Task: estimate the scalar-relativistic ωB97M-V result for an isolated system of one neutral indium atom and one neutral lutetium atom (zero of energy at infinitely separated atoms, lowest electronic state obtained) (remark: not checked against measurements).
Answer: interatomic potential energy U(r) at r = 1.5 Å 34.12 eV, interatomic potential energy U(r) at r = 1.6 Å 23.32 eV, interatomic potential energy U(r) at r = 1.8 Å 10.79 eV, interatomic potential energy U(r) at r = 2 Å 4.623 eV, interatomic potential energy U(r) at r = 2.2 Å 1.451 eV and interatomic potential energy U(r) at r = 2.4 Å -0.166 eV

Task: estimate the scalar-relativistic PBE0 result for an isolated pair of neutral Hg atoms (lowest electronic state found, relative to the separate atoms) (remark: not checked against measurements).
Answer: interatomic potential energy U(r) at r = 0.45 Å 8303.7 eV, interatomic potential energy U(r) at r = 0.5 Å 5780.1 eV, interatomic potential energy U(r) at r = 0.6 Å 3044.1 eV, interatomic potential energy U(r) at r = 0.7 Å 1724.4 eV, interatomic potential energy U(r) at r = 0.8 Å 1019.7 eV and interatomic potential energy U(r) at r = 0.9 Å 625.2 eV

Q: What does scalar-relativistic Hartree-Fock give for an isolated system of one neutral oxygen atom and one neutral molybdenum atom (zero of energy at infinitely separated atoms, lowest electronic state obtained) (remark: not checked against measurements)?
A: The interatomic potential energy U(r) at r = 0.45 Å is 928.5 eV, the interatomic potential energy U(r) at r = 0.5 Å is 691.5 eV, the interatomic potential energy U(r) at r = 0.6 Å is 391.6 eV, the interatomic potential energy U(r) at r = 0.7 Å is 218.0 eV, the interatomic potential energy U(r) at r = 0.8 Å is 120.7 eV and the interatomic potential energy U(r) at r = 0.9 Å is 67.55 eV.

Q: What does scalar-relativistic CCSD(T) give for an isolated system of one neutral beryllium atom and one neutral sulfur atom (zero of energy at infinitely separated atoms, lowest electronic state obtained) (remark: not checked against measurements)?
A: The interatomic potential energy U(r) at r = 0.1 Å is 4971.9 eV, the interatomic potential energy U(r) at r = 0.125 Å is 3501.1 eV, the interatomic potential energy U(r) at r = 0.15 Å is 2594.2 eV, the interatomic potential energy U(r) at r = 0.2 Å is 1586.0 eV, the interatomic potential energy U(r) at r = 0.25 Å is 1057.3 eV and the interatomic potential energy U(r) at r = 0.3 Å is 732.1 eV.

Task: estimate the scalar-relativistic LDA result for an isolated system of one neutral chlorine atom and one neutral argon atom (zero of energy at infinitely separated atoms, lowest electronic state obtained) (remark: not checked against measurements).
Answer: interatomic potential energy U(r) at r = 2.8 Å -0.209 eV and interatomic potential energy U(r) at r = 3 Å -0.169 eV

Task: estimate the scalar-relativistic LDA result for an isolated system of one neutral helium atom and one neutral cadmium atom (zero of energy at infinitely separated atoms, lowest electronic state obtained) (remark: not checked against measurements).
Answer: interatomic potential energy U(r) at r = 2.2 Å 0.341 eV, interatomic potential energy U(r) at r = 2.4 Å 0.173 eV, interatomic potential energy U(r) at r = 2.6 Å 0.080 eV, interatomic potential energy U(r) at r = 2.8 Å 0.031 eV, interatomic potential energy U(r) at r = 3 Å 0.006 eV and interatomic potential energy U(r) at r = 3.25 Å -0.007 eV

Q: What does scalar-relativistic r²SCAN give for an isolated system of one neutral lanthanum atom and one neutral bismuth atom (zero of energy at infinitely separated atoms, lowest electronic state obtained) (remark: not checked against measurements)?
A: The interatomic potential energy U(r) at r = 0.9 Å is 614.6 eV, the interatomic potential energy U(r) at r = 1 Å is 394.9 eV and the interatomic potential energy U(r) at r = 1.1 Å is 259.8 eV.

Task: estimate the scalar-relativistic LDA result for an isolated system of one neutral krypton atom and one neutral indium atom (zero of energy at infinitely separated atoms, lowest electronic state obtained) (remark: not checked against measurements).
Answer: interatomic potential energy U(r) at r = 3.5 Å -0.109 eV